- 3C-silicon carbide, W_Si, net spin 0 μB at charge +2 and 1 μB at charge +1: DD-r2SCAN + one-dimensional multiphonon theory with HSE06 coupling (remark: from an extrapolated curve; other routes probably dominate; such values missed their lab check badly, and real capture can be far faster) electron-capture cross section of the +2 charge state at room temperature, direct multiphonon process 4.3e-23 cm²